Calculated properties

1. CaMg2Zn9 in C2/m, (100) surface, 8.5 Å film: HSE06 hybrid DFT calculated band gap 0.0 eV
2. Au2GaSn2(010) surface in Cmc21, 13.0 Å film: r2SCAN meta-GGA calculated band gap 0.0 eV
3. potarite (PdHg) in P4/mmm: r2SCAN meta-GGA calculated band gap 0.0 eV
4. RbAuTe(11-20) surface in P63/mmc, 7.0 Å film: HSE12s calculated band gap 2.2 eV
5. InSbSSe2 in P3m1, isolated sheet, 1 layer: HSEsol calculated band gap 1.3 eV
6. LaRu(11-20) surface in P63/mmc, 9.7 Å film: rev-vdW-DF2 calculated band gap 0.0 eV
7. BaScZn2(110) surface in P4/mmm, 10.0 Å film: DFT (PBEsol) calculated band gap 0.0 eV
8. Sn3Ge2S5Se5 in Cm, isolated sheet, 2 layers: HISS calculated band gap 1.1 eV